crystal & case & method & remark & result \\
\hline
aluminum nitride & P at the Al position (P_Al), net magnetization 1 μB (q = -3), 0 μB (q = -4) & r2SCAN & one charge is never the lowest (negative U); an unsure charge correction; one charge would lose its carrier to a band; such values missed their lab check & emission FWHM at 0 K for hole capture in charge state -4 0.52 eV \\
amorphous SiO2 with one OH group to six Si (modelled as Si36O75H6) & reaction Si-OH + H2S → Si-SH + H2O of one molecule with one Si-OH bond, at one 1.61 Å bond picked for a low transition state, with the attacked Si bonded to 4 O, and the leaving O to 1 H and 1 Si at an angle of 119° to the bond, at the transition state & r2SCAN+rVV10 & the glass is a bond-switching model; the highest of 2 saddles & ν_imag (rest of the glass frozen) 399 1/cm; Si–O distance (attacked atom to leaving atom) 1.78 Å; d(Si–S) between the attacked atom and the S from the molecule 2.46 Å; distance of the transferred hydrogen atom from the molecule's sulfur atom 1.82 Å; internuclear distance r from the migrating H to the leaving-group O 1.09 Å \\